We ran SOGGA on Ni2CuSn (space group Amm2) and found that its density of states within about 0.2 eV of the Fermi energy is 0.628 states/eV per atom.
When CsCl-type MnRh is calculated with DFT-PBEsol, the D_calc is 9.826 g/cm³, the mean NN distance is 2.588 Å, the unit cell dimension a is 2.988 Å and the average of the 12 shortest interatomic distances from the Mn site is 2.721 Å. Measurements on it find a = 3.051 Å (CsCl type (B2), X-ray diffraction).
When RhCu2 (space group Cmcm) is calculated with DFT-r2SCAN, the cell volume per atom is 12 Å^3/atom.
When FeGe2 (space group I4/mcm, tetragonal) (+1.5% [110]/[001] shear strain) is calculated with DFT-PBEsol, the mean NN distance is 2.484 Å, the minimum first-shell coordination distance d_min of Ge is 2.498 Å and the maximum distance from Ge to its first-shell neighbors is 3.107 Å.
When W3FeCo4 (space group I4/mmm) is calculated with DFT-PBEsol, the net magnetization is 0.0 μ_B/atom.
When Mg2Ge2SbPAs2 (space group P1, triclinic) is calculated with DFT-PBEsol, the cell volume per atom is 25 Å^3/atom.
We ran optB86b-vdW on Ta5Ti3 (space group Im-3m, cubic) and found that its density of states within about 0.2 eV of the Fermi energy is 1.776 states/eV per atom.
We ran HSE06+D3(BJ) on C9H7As3 (space group P-1, triclinic) and found that its calculated bandgap energy is 1.2 eV.
We ran BEEF-vdW on TaNb2Ni2Al7 (space group Cm, monoclinic) (uniaxially strained by -1.5% along [010]) and found that its density of states within about 0.4 eV of the Fermi energy is 0.618 states/eV per atom, its strain energy per atom is 2.836 meV/atom and its uniaxial stress σ (positive in tension) is -3.941 GPa.
When GaAlSTeSe (space group P1, triclinic) is calculated with DFT-r2SCAN, the optical absorption threshold at 10 per micron is 2.898 eV, the reflectivity at 589 nm is 23.23 %, the n at 589 nm is 2.861, the optical extinction coefficient at a wavelength of 589 nm is 0.000, the n at 193 nm is 1.994 and the optical extinction coefficient at a wavelength of 193 nm is 2.175.
We ran MGGAC on SrCuSF (space group P4/nmm, tetragonal) and found that its optical absorption threshold at 10 per micron is 3.582 eV, its reflectivity at 589 nm is 16.07 %, its n at 589 nm is 2.338, its optical extinction coefficient at a wavelength of 589 nm is 0.000, its n at 193 nm is 1.974 and its optical extinction coefficient at a wavelength of 193 nm is 0.716.
When Y3Au2Cu3 (space group P-62m, hexagonal) is calculated with PET-OMat-S (machine-learned potential), the elastic stiffness coefficient c44 is 33.66 GPa, the Poisson's ratio (Voigt–Reuss–Hill average) is 0.336, the aggregate compressional wave velocity VP is 3.716 km/s, the transverse sound velocity vt of the polycrystalline aggregate is 1.846 km/s and the ΘD (elastic) is 224.5 K.
We ran HSE12 on Sn6SiGe3 (space group Imm2) (at 2 GPa) and found that its cell volume per atom is 28 Å^3/atom.
We ran SOGGA11 on WCoPt2 (space group I4/mmm) (spins alternating (101) planes) (remark: doubtful: it includes the strain energy of another functional's geometry) and found that its energy relative to the ferromagnetically initialized state is -0.11 meV per Co atom.
When CdPb3SSe3 (space group Immm, orthorhombic) (ordered Imm2 structure with 42% unlike-atom pairs) is calculated with M06, the optical transition energy (median) is 3.931 eV.
We ran DFT-HSE06 on anti-K2NiF4-type Ca4Bi2O (uniaxially strained by +0.5% along [100]) and found that its cell volume per atom is 27 Å^3/atom.
We ran DFT-r2SCAN on Ba2MoAgO6 (space group C2/m) and found that its calculated bandgap energy is 0.0 eV.
We ran r²SCAN+rVV10 on In2SnF4 (space group I4/mmm, tetragonal) (constrained to the In2PbF4 lattice) and found that its optical transition energy (median) is 3.794 eV.
When CuGeO3 (space group P21/c) is calculated with DFT-r2SCAN, the minimum first-shell coordination distance d_min of O is 1.790 Å and the maximum distance from O to its first-shell neighbors is 2.099 Å.
When InGeP (space group P3m1, trigonal) is calculated with DFT-r2SCAN, the hole effective mass (harmonic mean over directions) is 0.069 m0 and the optical transition energy (median) is 3.621 eV.
We ran vdW-DF-C09 on ZnTe (space group P63/mmc, hexagonal) (input structure: Cmcm, No. 63) (remark: doubtful: it includes the strain energy of another functional's geometry) and found that its relative energy vs. the P63/mmc polymorph is -1.20 meV/atom.
When La2Ni3 (space group P-3m1) is calculated with DFT-HSE06, the calculated bandgap energy is 0.0 eV.
When AgAlO2 (space group Pna21) (-0.5% biaxial strain in the (001) plane) is calculated with DFT-r2SCAN, the optical transition energy (median) is 8.415 eV, the strain energy per atom is 0.363 meV/atom and the average in-plane stress (σxx + σyy)/2 (tensile > 0) is -0.749 GPa.
When MgGd3O (space group R-3m, rhombohedral) is calculated with DFT-HSE06, the net magnetization is 0.0 μ_B/atom.
We ran HSE06+D3 on CO2 (space group Pnma, orthorhombic) (1 GPa) and found that its unit cell dimension a is 8.862 Å, its lattice parameter b is 5.106 Å, its c-axis lattice parameter is 3.664 Å, its D_calc is 1.763 g/cm³, its mean NN distance is 1.162 Å and its minimum first-shell coordination distance d_min of C is 1.162 Å. Measurements on CO2 (solid, Pa-3) at ambient pressure find a density of 1.568 g/cm³ (solid).
We ran DFT-r2SCAN on RbBr3 (space group R-3m, rhombohedral) and found that its elastic stiffness coefficient c11 is 8.12 GPa, its elastic stiffness coefficient c12 is 7.00 GPa, its elastic stiffness coefficient c13 is 7.39 GPa, its elastic stiffness coefficient c33 is 15.67 GPa and its elastic stiffness coefficient c44 is -0.23 GPa.
When V (space group Im-3m) (+2% biaxial strain in the (111) plane, other dimensions held) is calculated with DFT-HSE06, the calculated bandgap energy is 0.0 eV. In experiments on unstrained V (Im-3m), the band gap is 0 eV (a metal, no gap).
When Pd8AgAu (space group P2/m, monoclinic) is calculated with DFT-HSE06, the density of states within about 0.2 eV of the Fermi energy is 1.102 states/eV per atom.
When Zr3Co2PdAl3 (space group P-62m, hexagonal) is calculated with r²SCAN-L, the formation enthalpy is -0.6 eV/atom.
We ran MACE-MPA-0 (machine-learned potential) on Y2AgCd (space group P4/mmm, tetragonal) (+3.6% (001) biaxial strain) and found that its strain energy per atom is 14.95 meV/atom and its average in-plane stress (σxx + σyy)/2 (tensile > 0) is 2.669 GPa.
We ran HSE12s on Au2NiSn (space group P4/mmm, tetragonal) and found that its minimum optical phonon frequency ω_min at the Γ point (imaginary modes negative) is 46.27 cm^-1.
We ran MACE-MPA-0 (machine-learned potential) on B20 RuSi (-0.75% (111) biaxial strain) and found that its strain energy per atom is 2.122 meV/atom and its average in-plane stress (σxx + σyy)/2 (tensile > 0) is -3.507 GPa.